Simulation summary

[HSE06 (partly with r2SCAN force constants) + T-matrix and Boltzmann transport] zinc-blende Ge0.5Si0.5 in F-43m, No. 216, Sr dopant on a Si site, ordered host, q = 0, Sr relaxes off-site to an interstitial-like position next to a vacancy (remark: the same calculation in r2SCAN missed its lab check; rough, as its electronic state depends on the k-points; the real, disordered material conducts heat much less well; rough, as an atom is too loosely held to be harmonic): lattice thermal conductivity κ_L (300 K, 1e17 defects/cm³) = 131 W/m·K, lattice component of the thermal conductivity at 300 K with 1 × 10¹⁸ defects per cm³ = 118 W/m·K, lattice thermal conductivity at 300 K for a defect concentration of 1 × 10¹⁹ cm⁻³ = 74.7 W/m·K, lattice heat conductivity for 1 × 10²⁰ defects per cubic centimetre at 300 K = 27.1 W/m·K
[PBEsol (partly with r2SCAN force constants) + T-matrix and Boltzmann transport] α-Al2O3 in R-3c, Hf on Al's site, charge -1, no free-carrier scattering, 1e20 defects/cm³, averaged over directions (remark: the same calculation in r2SCAN missed its lab check on dopants that give free carriers; may not be converged in the phonon mesh): lattice thermal conductivity at 300 K with defect scattering from the mass difference only = 26.1 W/m·K
[HSE06 (partly with r2SCAN force constants) + T-matrix and Boltzmann transport] beta-trisilicon tetranitride, H dopant on a N site, H_N on the 2c site (3-fold axis), q = -2, relaxed to H_i beside V_N, phonon–carrier scattering neglected, 1e20 cm^-3 (remark: the same calculation in r2SCAN missed its lab check on dopants that give free carriers; the defect's scattering is probably a little low; this method makes the pure crystal's conductivity far too high; rough, as an atom is too loosely held to be harmonic): in-plane (⊥ c) lattice thermal conductivity at 300 K = 73.3 W/m·K, phonon thermal conductivity parallel to the c-axis at T = 300 K = 138 W/m·K
[r2SCAN + T-matrix and Boltzmann transport] IGZO (ZnInGaO4) in R3m, No. 160, Pt dopant on a Ga site, ordered cell, defect charge -1, Pt in a relaxed off-center position, no phonon scattering by free carriers, direction-averaged (remark: this method missed its lab check on dopants that give free carriers; the defect's scattering is probably a little low; the real, disordered material conducts heat much less well): lattice thermal conductivity κ_L (300 K, 1e17 defects/cm³) = 24.0 W/m·K, lattice component of the thermal conductivity at 300 K with 1 × 10¹⁸ defects per cm³ = 23.8 W/m·K, lattice thermal conductivity at 300 K for a defect concentration of 1 × 10¹⁹ cm⁻³ = 22.5 W/m·K, lattice heat conductivity for 1 × 10²⁰ defects per cubic centimetre at 300 K = 16.8 W/m·K, lattice thermal conductivity (LTC) with 1 × 10^21 defects/cm^3 at T = 300 K = 8.58 W/m·K